First-principles data

Zr₆VIr₅ (space group Cmmm)
functional: r²SCAN
4d-projected electron count per Zr site in the occupied bands: 3.0
DOS-weighted average of E − E_F over occupied Zr 4d states: -3.10 eV
3d-projected electron count per V site in the occupied bands: 4.1
DOS-weighted average of E − E_F over occupied V 3d states: -1.05 eV
5d-projected electron count per Ir site in the occupied bands: 8.0
DOS-weighted average of E − E_F over occupied Ir 5d states: -3.53 eV

NiVTe (space group P-3m1)
functional: r2SCAN+rVV10
3d-projected electron count per Ni site in the occupied bands: 8.9
DOS-weighted average of E − E_F over occupied Ni 3d states: -2.43 eV
3d-projected electron count per V site in the occupied bands: 4.0
DOS-weighted average of E − E_F over occupied V 3d states: -2.22 eV
5s-projected electron count per Te site in the occupied bands: 1.8
DOS-weighted average of E − E_F over occupied Te 5s states: -12.42 eV

Y6AsN2S2 (space group C2/m)
functional: r²SCAN
2p-projected electron count per N site in the occupied bands: 4.2
DOS-weighted average of E − E_F over occupied N 2p states: -3.67 eV
3p-projected electron count per S site in the occupied bands: 4.6
DOS-weighted average of E − E_F over occupied S 3p states: -5.08 eV

Ni₂RhCu₃ (space group P2₁/m)
functional: r²SCAN
3d-projected electron count per Ni site in the occupied bands: 8.9
DOS-weighted average of E − E_F over occupied Ni 3d states: -1.86 eV
4d-projected electron count per Rh site in the occupied bands: 8.4
DOS-weighted average of E − E_F over occupied Rh 4d states: -2.83 eV
3d-projected electron count per Cu site in the occupied bands: 9.8
DOS-weighted average of E − E_F over occupied Cu 3d states: -2.90 eV

WNi₉Ga₂ (space group P4/mmm)
functional: r²SCAN
5d-projected electron count per W site in the occupied bands: 5.0
DOS-weighted average of E − E_F over occupied W 5d states: -4.18 eV
3d-projected electron count per Ni site in the occupied bands: 8.8
DOS-weighted average of E − E_F over occupied Ni 3d states: -2.19 eV
4s-projected electron count per Ga site in the occupied bands: 1.3
DOS-weighted average of E − E_F over occupied Ga 4s states: -7.61 eV

Cr₃Nb₆O₁₁ (space group P-3m1)
functional: r2SCAN+U
3d-projected electron count per Cr site in the occupied bands: 4.3
DOS-weighted average of E − E_F over occupied Cr 3d states: -3.18 eV
4d-projected electron count per Nb site in the occupied bands: 3.4
DOS-weighted average of E − E_F over occupied Nb 4d states: -3.68 eV
2p-projected electron count per O site in the occupied bands: 5.0
DOS-weighted average of E − E_F over occupied O 2p states: -6.24 eV

Ca₂RuAl₃ (space group P6₃/mmc)
functional: r²SCAN
4d-projected electron count per Ru site in the occupied bands: 7.7
DOS-weighted average of E − E_F over occupied Ru 4d states: -1.76 eV
3p-projected electron count per Al site in the occupied bands: 2.5
DOS-weighted average of E − E_F over occupied Al 3p states: -2.55 eV

AgCoMnCl6 (space group P-31c)
functional: r2SCAN+U
3p-projected electron count per Cl site in the occupied bands: 5.6
DOS-weighted average of E − E_F over occupied Cl 3p states: -2.67 eV

BaIn3Sn (space group Cmcm)
functional: r²SCAN
5s-projected electron count per Sn site in the occupied bands: 1.3
DOS-weighted average of E − E_F over occupied Sn 5s states: -7.77 eV
5p-projected electron count per Sn site in the occupied bands: 3.0
DOS-weighted average of E − E_F over occupied Sn 5p states: -2.99 eV

VRu₂Zn (space group Cmcm)
functional: r²SCAN
3d-projected electron count per V site in the occupied bands: 3.8
DOS-weighted average of E − E_F over occupied V 3d states: -2.52 eV
4d-projected electron count per Ru site in the occupied bands: 7.5
DOS-weighted average of E − E_F over occupied Ru 4d states: -2.52 eV
3d-projected electron count per Zn site in the occupied bands: 9.9
DOS-weighted average of E − E_F over occupied Zn 3d states: -7.04 eV

Sc6Si2Bi (space group Immm)
functional: r²SCAN
3d-projected electron count per Sc site in the occupied bands: 1.9
DOS-weighted average of E − E_F over occupied Sc 3d states: -1.46 eV
3p-projected electron count per Si site in the occupied bands: 3.3
DOS-weighted average of E − E_F over occupied Si 3p states: -2.98 eV
6s-projected electron count per Bi site in the occupied bands: 1.6
DOS-weighted average of E − E_F over occupied Bi 6s states: -11.89 eV

Lu₈Te (space group P-62m)
functional: r²SCAN
5p-projected electron count per Te site in the occupied bands: 4.4
DOS-weighted average of E − E_F over occupied Te 5p states: -4.42 eV